{"formula": "InS2Sb3SeTe3", "case": "free-standing 2D crystal", "xc": "revPBE", "remark": "doubtful: it includes the strain energy of another functional's geometry", "E_mix (reference: InSb3Se3Te3 and InSb3S3Te3 sheets of the same type) [meV/atom]": 0.465}